* Y₂MnFeSi₂ (P-4m2, No. 115): r²SCAN nearest-neighbour bond length d(Fe–Si) 2.50 Å, nearest-neighbour bond length d(Mn–Si) 2.50 Å, nearest-neighbour bond length d(Y–Si) 2.95 Å
* ScRhAu₂ (I-4m2, No. 119): r²SCAN Sc-site Vzz -1.57 ×10²¹ V/m², EFG asymmetry parameter η at the Sc site 0.00, size of the Sc NMR quadrupolar coupling CQ 8.34 MHz, highest NQR transition frequency for Sc 1.79 MHz, Rh-site Vzz 6.75 ×10²¹ V/m², EFG asymmetry parameter η at the Rh site 0.00
* V2MoZn (P4/mmm): r²SCAN interband imaginary permittivity ε″ at 3 eV 22, interband imaginary permittivity ε″ at 5 eV 11
* V₁₄MoAu (P4/mmm, No. 123): r²SCAN electronic density of states at the Fermi level N(EF) 0.96 per eV per atom
* Ti₅Au₂Al (I4/mmm, No. 139): r²SCAN Al-site Vzz 0.15 ×10²¹ V/m², EFG asymmetry parameter η at the Al site 0.00, size of the Al NMR quadrupolar coupling CQ 0.535 MHz, highest NQR transition frequency for Al 0.161 MHz
* Zr2PdZn3 (Fmmm): r²SCAN interband imaginary permittivity ε″ at 0.5 eV 53, interband imaginary permittivity ε″ at 0.75 eV 39, interband imaginary permittivity ε″ at 1 eV 33, interband imaginary permittivity ε″ at 1.25 eV 36, interband imaginary permittivity ε″ at 1.5 eV 35, interband imaginary permittivity ε″ at 2 eV 26
* CaGa₆Al₂ (Immm, No. 71): r²SCAN first-neighbor distance r(Ga–Ga) 2.57 Å, nearest-neighbour bond length d(Ga–Al) 2.65 Å, nearest-neighbour bond length d(Ca–Ga) 3.07 Å
* BaNpTcO₆ (P312, No. 149): r²SCAN convex hull distance ΔE_hull 53 meV per atom, cohesive energy 5.99 eV/atom, crystal density 6.37 g cm⁻³, ΔHf (incl. SOC) -2.723 eV/atom
* C₈H₂₀AuF₆N₄P (C2/m, No. 12): r²SCAN+rVV10 DOS effective mass md* of the conduction band 5.0 m₀, 300 K effective density of conduction-band states NC 2.8e+20 cm^-3, splitting between the lowest and second-lowest conduction bands 1.46 eV, hole effective mass mh* 5.2 m₀, hole DOS mass mdh 5.4 m₀, NV (300 K) 3.2e+20 cm^-3
* Sc₃NiSi₂ (Pnma, No. 62): r²SCAN ρ × λ (worst axis) 59.1 ×10⁻¹⁶ Ω m²
* VCoRh₂ (P4/mmm, No. 123): r²SCAN reflectivity at 450 nm 70 %, reflectivity at 550 nm 69 %, reflectivity at 633 nm 69 %, reflectivity at 650 nm 68 %
* Ag₂GaTe₃ (Cc, No. 9): r²SCAN+rVV10 stiffness matrix element C44 3.9 GPa, stiffness matrix element C55 9.7 GPa, stiffness matrix element C66 11.7 GPa, stiffness matrix element C15 4.6 GPa, stiffness matrix element C25 -3.9 GPa, stiffness matrix element C35 -0.2 GPa
* K₃Po₂S (P-62m, No. 189): r²SCAN+rVV10 bare conduction-electron plasma energy Ep 3.57 eV, lowest unscreened intraband plasma energy over electric-field directions 0.41 eV, lowest bulk plasmon energy 2.95 eV, interband absorption onset energy 3.18 eV, width of the transparent window on the high-energy side of the plasmon 0.23 eV, solar-weighted absorptance of an optically thick sample 65 %
* Pd₄Ag₃Au (I4/mmm, No. 139): r²SCAN first-neighbor distance r(Ag–Ag) 2.83 Å, nearest-neighbour bond length d(Ag–Au) 2.83 Å, first-neighbor distance r(Pd–Pd) 2.83 Å
* Pd15Zn4Bi (P4/mmm): r²SCAN formation enthalpy -0.30 eV/atom
* Y₃Co₈Al (R3m, No. 160): r²SCAN ρ × λ (worst axis) 18.0 ×10⁻¹⁶ Ω m², transport spin polarization Pt 38 %